W2Ti(010) (Fmmm) / r2SCAN / γ_surf: 2.97 J m-2
SnCdAg2Se3S(010) (Cm) / r2SCAN+rVV10 (remark: perhaps lowered by a distortion) / γ_surf: 0.53 J m-2
InZr2N(10-10) (P63/mmc) / r2SCAN / γ_surf: 1.47 J m-2
Zn16AgY2(01-11) (R3m) / r2SCAN / γ_surf: 1.25 J m-2